[r2SCAN meta-GGA] amorphous oxide of In and Zn in the atomic ratio 2:1, O atom (bonded to 3 In and 1 Zn at 2.04 to 2.21 Å), no defects, quench #8 (remark: such values missed their lab check; a learned potential made the glass): quadrupole coupling C_Q of ¹⁷O = -2.44 MHz, field-gradient asymmetry η = 0.74
[HSE06 on r²SCAN geometries] amorphous oxide of In and Ga in the atomic ratio 1:5, O atom (bonded to 4 Ga at 1.87 to 2.18 Å), no defects, quench #8 (remark: such values missed their lab check; a learned potential made the glass): quadrupole coupling C_Q of ¹⁷O = -2.68 MHz
[r2SCAN meta-GGA] amorphous Ga-Zn oxide (Ga:Zn = 1:5), O atom (bonded to 1 Ga and 3 Zn at 1.91 to 2.08 Å), defect-free, quenched sample 6 (remark: such values missed their lab check; a learned potential made the glass): quadrupole coupling C_Q of ¹⁷O = -3.34 MHz, field-gradient asymmetry η = 0.86
[HSE06 on r²SCAN geometries] amorphous In-Ga-Zn oxide (In:Ga:Zn = 3:2:1), O atom (bonded to 1 Ga and 2 Zn at 1.84 to 1.97 Å), defect-free, quenched sample 8 (remark: such values missed their lab check; a learned potential made the glass): quadrupole coupling C_Q of ¹⁷O = -4.47 MHz
[r2SCAN meta-GGA] amorphous In-Ga-Zn oxide (In:Ga:Zn = 1:3:6), O atom (bonded to 4 Zn at 1.97 to 2.07 Å), defect-free, quenched sample 7 (remark: such values missed their lab check; a learned potential made the glass): quadrupole coupling C_Q of ¹⁷O = 1.97 MHz, field-gradient asymmetry η = 0.87
[r2SCAN meta-GGA] amorphous oxide of Ga and Zn in the atomic ratio 1:1, O atom (of a hydroxyl; neighbours Ga at 1.88 Å (which has 4 O), Zn at 2.00 Å (5 O); H at 0.966 Å; 0.97 Å from the defect) at interstitial H (charge +1; as a hydroxyl; nearest metals Ga at 2.4 Å, Zn at 2.4 Å, Ga at 3.0 Å, Zn at 3.1 Å and Zn at 3.5 Å) (remark: such values missed their lab check; a learned potential made the glass; the sign means little, as η is near 1): quadrupole coupling C_Q of ¹⁷O = -6.71 MHz, field-gradient asymmetry η = 0.93
[LAK on r²SCAN geometries] amorphous indium gallium zinc oxide with an atomic ratio of In:Ga:Zn = 10:1:1, O atom (bonded to 2 In, 1 Ga and 1 Zn; 3.26 Å from the defect) at an O vacancy holding two H (charge +2; as one H on metal and a hydroxyl; the missing O was bonded to 3 In and 1 Ga; nearest metals Ga at 1.8 Å, In at 2.2 Å, In at 2.5 Å, In at 2.8 Å and In at 3.6 Å) (remark: such values missed their lab check; a learned potential made the glass; includes a lasting rearrangement of the glass): quadrupole coupling C_Q of ¹⁷O = 2.44 MHz
[LAK on r²SCAN geometries] melt-quenched amorphous InGaZnO4 (quench rate 3 K/ps), O atom (bonded to 1 In and 2 Ga; 2.78 Å from the defect) at an O vacancy with one H 2.2 Å away (charge -1; as H on metal; the missing O was bonded to 1 In, 1 Ga and 2 Zn; the metals nearest to the vacant site are Ga at 1.7 Å, Zn at 1.8 Å, Zn at 2.3 Å, In at 2.4 Å and Zn at 2.9 Å) (remark: such values missed their lab check; a learned potential made the glass; metals trap two of the electrons, and in HSE06 such forms are almost never as stable as charge +1): quadrupole coupling C_Q of ¹⁷O = 3.99 MHz
[HSE06 on r²SCAN geometries] amorphous In-Ga oxide (In:Ga = 1:2), O atom (bonded to 1 In and 3 Ga at 1.93 to 2.43 Å), defect-free, quenched sample 3 (remark: such values missed their lab check; a learned potential made the glass; the sign means little, as η is near 1): quadrupole coupling C_Q of ¹⁷O = 2.91 MHz
[LAK on r²SCAN geometries] amorphous In-Ga-Zn oxide (In:Ga:Zn = 1:1:2), O atom (neighbours Ga at 1.88 Å (which has 5 O), In at 2.04 Å (5 O), In at 2.18 Å (4 O); 3.87 Å from the defect) at an O vacancy with one H 3.1 Å away (charge -1; as H on metal; the missing O was bonded to 1 In, 1 Ga and 2 Zn; the metals nearest to the vacant site are In at 1.7 Å, In at 2.1 Å, Zn at 2.2 Å, Ga at 2.7 Å and Zn at 3.2 Å) (remark: such values missed their lab check; a learned potential made the glass; metals trap two of the electrons, and in HSE06 such forms are almost never as stable as charge +1; includes a lasting rearrangement of the glass): quadrupole coupling C_Q of ¹⁷O = 3.14 MHz, field-gradient asymmetry η = 0.61
[r2SCAN meta-GGA] amorphous oxide of In and Zn in the atomic ratio 1:2, O atom (bonded to 4 Zn; 3.55 Å from the defect) at interstitial H (charge -1; as a hydroxyl; nearest metals Zn at 2.5 Å, Zn at 2.7 Å, In at 2.8 Å, Zn at 2.8 Å and In at 3.1 Å) (remark: such values missed their lab check; a learned potential made the glass; it may ionize in a larger cell; metals trap two of the electrons, and in HSE06 such forms are almost never as stable as charge +1; includes a lasting rearrangement of the glass): quadrupole coupling C_Q of ¹⁷O = -1.66 MHz, field-gradient asymmetry η = 0.52
[r2SCAN meta-GGA] amorphous In-Ga-Zn oxide (In:Ga:Zn = 2:3:1), O atom (bonded to 3 Ga; 2.36 Å from the defect) at interstitial H (charge -1; as H on metal; nearest metals Ga at 1.7 Å, In at 1.9 Å, Ga at 2.8 Å, Ga at 3.0 Å and Ga at 3.0 Å) (remark: such values missed their lab check; a learned potential made the glass; usually not the lowest form at this charge): quadrupole coupling C_Q of ¹⁷O = 5.24 MHz, field-gradient asymmetry η = 0.21
[r2SCAN meta-GGA] amorphous indium gallium zinc oxide with an atomic ratio of In:Ga:Zn = 3:1:1, O atom (bonded to 2 In, 1 Ga and 1 Zn at 1.93 to 2.34 Å), no defects, quench #7 (remark: such values missed their lab check; a learned potential made the glass): quadrupole coupling C_Q of ¹⁷O = 2.39 MHz, field-gradient asymmetry η = 0.26
[r2SCAN meta-GGA] amorphous oxide of In and Ga in the atomic ratio 2:1, O atom (bonded to 2 In and 1 Ga at 1.88 to 2.15 Å), no defects, quench #5 (remark: such values missed their lab check; a learned potential made the glass): quadrupole coupling C_Q of ¹⁷O = 4.21 MHz, field-gradient asymmetry η = 0.48
[LAK on r²SCAN geometries] amorphous In-Ga-Zn oxide (In:Ga:Zn = 1:4:1), O atom (bonded to 1 In and 2 Ga; 3.07 Å from the defect) at interstitial H (charge -1; as a hydroxyl; nearest metals Zn at 2.4 Å, Ga at 2.5 Å, In at 2.6 Å, Zn at 2.7 Å and Zn at 2.7 Å) (remark: such values missed their lab check; a learned potential made the glass; it may ionize in a larger cell; metals trap two of the electrons, and in HSE06 such forms are almost never as stable as charge +1): quadrupole coupling C_Q of ¹⁷O = 5.21 MHz
[r2SCAN meta-GGA] amorphous oxide of Ga and Zn in the atomic ratio 2:1, O atom (bonded to 2 Ga and 1 Zn; 3.92 Å from the defect) at interstitial H (charge +1; as a hydroxyl; nearest metals Zn at 2.4 Å, Zn at 2.5 Å, Ga at 2.6 Å, Zn at 2.7 Å and Ga at 3.0 Å) (remark: such values missed their lab check; a learned potential made the glass; includes a lasting rearrangement of the glass): quadrupole coupling C_Q of ¹⁷O = 5.51 MHz, field-gradient asymmetry η = 0.12
[LAK on r²SCAN geometries] amorphous Ga-Zn oxide (Ga:Zn = 5:1), O atom (bonded to 3 Ga; 1.69 Å from the defect) at an O vacancy with one H 4.0 Å away (charge +1; as H on metal; the missing O was bonded to 3 Ga; the metals nearest to the vacant site are Ga at 1.7 Å, Ga at 2.1 Å, Ga at 2.4 Å, Ga at 3.0 Å and Ga at 3.4 Å) (remark: such values missed their lab check; a learned potential made the glass; includes a lasting rearrangement of the glass): quadrupole coupling C_Q of ¹⁷O = 6.29 MHz
[r2SCAN meta-GGA] amorphous oxide of In and Ga in the atomic ratio 3:1, O atom (bonded to 4 In; 3.38 Å from the defect) at an O vacancy holding one H (charge +1; as H on metal; the missing O was bonded to 3 In and 1 Ga; nearest metals Ga at 1.8 Å, In at 2.2 Å, In at 2.3 Å, In at 2.8 Å and Ga at 3.4 Å) (remark: such values missed their lab check; a learned potential made the glass): quadrupole coupling C_Q of ¹⁷O = -2.37 MHz, field-gradient asymmetry η = 0.72
[HSE06 on r²SCAN geometries] amorphous indium gallium zinc oxide with an atomic ratio of In:Ga:Zn = 1:3:2, O atom (bonded to 3 Ga and 1 Zn; to 1 Ga and 3 Zn without the defect; 2.30 Å from the defect) at an O vacancy with one H 3.6 Å away (charge -1; as H on metal; the missing O was bonded to 1 Ga and 3 Zn; the metals nearest to the vacant site are Zn at 1.2 Å, Ga at 1.6 Å, Zn at 2.4 Å, Ga at 3.0 Å and Ga at 3.5 Å) (remark: such values missed their lab check; a learned potential made the glass; metals trap two of the electrons, and in HSE06 such forms are almost never as stable as charge +1): quadrupole coupling C_Q of ¹⁷O = 1.96 MHz
[r2SCAN meta-GGA] amorphous oxide of In and Zn in the atomic ratio 5:1, O atom (bonded to 4 In; to 3 In without the defect; 3.68 Å from the defect) at an O vacancy with one H 2.8 Å away (charge -1; as H on metal; the missing O was bonded to 3 In; the metals nearest to the vacant site are In at 1.5 Å, In at 1.9 Å, In at 2.3 Å, In at 2.8 Å and In at 3.4 Å) (remark: such values missed their lab check; a learned potential made the glass; metals trap two of the electrons, and in HSE06 such forms are almost never as stable as charge +1): quadrupole coupling C_Q of ¹⁷O = 4.19 MHz, field-gradient asymmetry η = 0.30
[HSE06 on r²SCAN geometries] amorphous oxide of Ga and Zn in the atomic ratio 1:2, O atom (bonded to 1 Ga and 2 Zn; 3.94 Å from the defect) at interstitial H (charge -1; as a hydroxyl; nearest metals Zn at 2.4 Å, Zn at 2.4 Å, Zn at 2.7 Å, Zn at 2.9 Å and Ga at 3.3 Å) (remark: such values missed their lab check; a learned potential made the glass; metals trap two of the electrons, and in HSE06 such forms are almost never as stable as charge +1; includes a lasting rearrangement of the glass): quadrupole coupling C_Q of ¹⁷O = 5.37 MHz
[HSE06 on r²SCAN geometries] Ga2O3 in the amorphous phase, O atom (bonded to 3 Ga; 3.20 Å from the defect) at an O vacancy holding two H (charge +2; as one H on metal and a hydroxyl; the missing O was bonded to 3 Ga; nearest metals Ga at 1.8 Å, Ga at 1.9 Å, Ga at 2.3 Å, Ga at 3.0 Å and Ga at 3.7 Å) (remark: such values missed their lab check; a learned potential made the glass): quadrupole coupling C_Q of ¹⁷O = 4.99 MHz
[HSE06 on r²SCAN geometries] amorphous indium gallium zinc oxide with an atomic ratio of In:Ga:Zn = 2:1:3, O atom (bonded to 2 In, 1 Ga and 1 Zn; 3.70 Å from the defect) at an O vacancy (charge 0; the missing O was bonded to 3 In and 1 Zn; nearest metals In at 1.7 Å, Zn at 1.9 Å, In at 2.5 Å, In at 2.6 Å and In at 3.2 Å) (remark: such values missed their lab check; a learned potential made the glass; includes a lasting rearrangement of the glass): quadrupole coupling C_Q of ¹⁷O = -2.98 MHz
[r2SCAN meta-GGA] amorphous oxide of In and Ga in the atomic ratio 1:1, O atom (bonded to 1 In and 2 Ga; 3.45 Å from the defect) at an O vacancy holding one H (charge +1; as H on metal; the missing O was bonded to 1 In and 2 Ga; nearest metals Ga at 1.6 Å, In at 2.1 Å, Ga at 2.1 Å, In at 3.5 Å and Ga at 3.7 Å) (remark: such values missed their lab check; a learned potential made the glass): quadrupole coupling C_Q of ¹⁷O = 5.54 MHz, field-gradient asymmetry η = 0.03